[LDA] Al1 Cu1 Ni2 (space group P4/mmm): mean density of states in a window of roughly ±0.2 eV centred on EF = 0.252 states/eV per atom, isotropic shear modulus μ (Hill approximation) = 94.60 GPa, Young's modulus (Voigt–Reuss–Hill average) = 246.2 GPa, C11 = 297.2 GPa, C12 = 141.2 GPa, C13 = 180.5 GPa
[MS1] alpha-NSe, at 2 GPa: calculated band gap Eg = 1.96 eV
[PBEsol] Mo2 N3 Zr1 (space group R32): mean density of states in a window of roughly ±0.4 eV centred on EF = 0.457 states/eV per atom, isotropic shear modulus μ (Hill approximation) = 156.1 GPa, Young's modulus (Voigt–Reuss–Hill average) = 404.8 GPa, C11 = 563.6 GPa, C12 = 221.6 GPa, C13 = 201.6 GPa
[r2SCAN] ordered RhNiAs0.5P0.5 (space group P4mm): product of resistivity and electron mean free path along the c direction = 37.25 10⁻¹⁶ Ω m²
[optB86b-vdW] NiCu3Al4 (space group P4/mmm): mean density of states in a window of roughly ±0.2 eV centred on EF = 0.239 states/eV per atom
[r2SCAN] Cr1 Hf2 N1 (space group Immm) (remark: doubtful: the run may have ended in a false, metastable or unconverged electronic or spin state; without LO-TO splitting): highest phonon wavenumber at q = 0 (without LO–TO splitting) = 783 cm-1
[PBEsol] NiRh2Ga3 (space group P4/mmm): mean density of states in a window of roughly ±0.2 eV centred on EF = 0.491 states/eV per atom, isotropic shear modulus μ (Hill approximation) = 53.40 GPa, Young's modulus (Voigt–Reuss–Hill average) = 146.9 GPa, C11 = 238.5 GPa, C12 = 161.4 GPa, C13 = 185.3 GPa
[r2SCAN+D3(BJ)] Ga2 Hg1 Se4 (space group P-42m): calculated smallest valence-to-conduction band gap at the same k-point = 1.227 eV [lab value: Ga2 Hg1 Se4 (thiogallate, I-4): smallest direct gap = 1.95 eV (300 K, optical)]
[r2SCAN] NaAlHfO4 (space group I-4): mean atomic volume = 16.1 Å^3/atom
[PBEsol] Cs1 S3 Si1 (space group P-1), +0.75% uniaxial strain along [100]: total (electronic + ionic) dielectric constant = 8.6
[PBEsol] CaIrO3-type MgSiO3: lowest ω_opt(Γ) (< 0 if imaginary) = 207.5 cm-1
[PBEsol] Al1 Ga1 In4 P2 Sb4 (space group P1): longitudinal acoustic velocity (polycrystalline average) = 4.102 km s⁻¹, polycrystalline shear wave velocity = 2.259 km s⁻¹, Debye temperature from elastic constants = 243.3 K
[PET-MAD-S 1.6 (machine-learned potential)] AgPbSeI (space group R3m): C44 = 8.83 GPa, VRH Poisson's ratio = 0.396, longitudinal acoustic velocity (polycrystalline average) = 2.574 km s⁻¹, polycrystalline shear wave velocity = 1.069 km s⁻¹, Debye temperature from elastic constants = 116.6 K
[SevenNet-l3i5 (machine-learned potential)] Cu3 V1 (space group Fm-3m): compression modulus = 153 GPa
[r2SCAN] ordered GaP0.6As0.4 (space group I-4m2): mean atomic volume = 21.2 Å^3/atom
[EAM (force field)] Ag1 Al1 (space group P4/nmm): highest Γ-point phonon frequency of the simulation cell = 236.5 cm-1